r2SCAN meta-GGA gives the (10-11) surface of CaSc3(BO3)4 (space group R32) (ending in O over O and B and, on the other side, ending in O over O and Sc) a mean surface energy of 0.69 J/m² and a mean tensile surface stress averaged over directions of 1.3 N/m.